Task: estimate the DFT-r2SCAN result for the Y2CaO2(100) surface [I4/mmm, no. 139] (7.8 Å thick layer) (remark: doubtful).
Answer: DOS within ~0.2 eV of EF 0.624 states/eV per atom

Task: estimate the DFT-HSE06 result for the (010) surface of MgZn4Se4Te [Imm2] (4.1 Å film).
Answer: ionization energy 6.01 eV

Task: estimate the DFT-r2SCAN result for the AlNiMoTa(110) surface [F-43m, no. 216] (4.3 Å thick layer).
Answer: workfunction 4.42 eV

Task: estimate the DFT-r2SCAN result for a Hf_Nb center in ordered Ta0.5Nb0.5C [P4/nmm, no. 129] (site fraction 1/8).
Answer: lattice constant a 3.170 Å, length of lattice vector c 8.952 Å, average distance from the impurity site to the 6 nearest atoms 2.259 Å and relative change in mean atomic volume 0.605 %

Q: What does DFT-PBEsol give for a neutral Ni_As center in NiSbAs [Pmn21, no. 31] (24-atom supercell)?
A: The DOS within ~0.4 eV of EF is 0.457 states/eV per atom.

Q: What does PBEsol+DMFT give for VYGe [P4/nmm, no. 129]?
A: The maximum long-time d-shell magnetic moment in the paramagnetic phase is 0.356 Bohr magnetons, the maximum instantaneous local moment of a d shell is 1.947 Bohr magnetons and the quasiparticle mass enhancement is 1.149.

Task: estimate the DFT-PBEsol result for Y2NiIn [P4/mmm].
Answer: bulk modulus K 73 GPa

Q: What does PET-OMAD-S (machine-learned potential) give for an I_S center in Bi2Cu2LaS2O4 [C2/m, no. 12] (site fraction 1/8) (remark: doubtful: it includes the strain energy of another functional's geometry)?
A: The energy of substitution is -0.44 eV.

Q: What does SevenNet-l3i5 (machine-learned potential) give for PtIr4V5 [P4/mmm, no. 123]?
A: The Voigt–Reuss–Hill shear modulus is 97.80 GPa, the E_Hill is 261.4 GPa, the elastic stiffness coefficient c11 is 411.8 GPa, the elastic stiffness coefficient c12 is 159.3 GPa, the elastic stiffness coefficient c13 is 224.3 GPa and the elastic stiffness coefficient c33 is 356.4 GPa.

Task: estimate the r2SCAN+rVV10 result for a Cd_Sn center (site 1 of 2) in Sn3FeMn2 [Cmmm, no. 65] (site fraction 1/18).
Answer: DOS within ~0.4 eV of EF 0.533 states/eV per atom, DOS spin polarization near EF -14.49 %, net magnetic moment of the simulation cell (spin only) 52.23 Bohr magnetons and highest spin magnetic moment among all atomic sites 3.549 Bohr magnetons

Task: estimate the DFT-r2SCAN result for the Ag4YLa5(110) surface [P4/mmm, no. 123] (7.9 Å thick layer).
Answer: surface energy σ 0.83 J/m^2

Q: What does sX-LDA give for the (100) surface of Li2AgAsS4 [I-42m] (11.1 Å film)?
A: The calculated direct gap Eg,dir is 2.075 eV.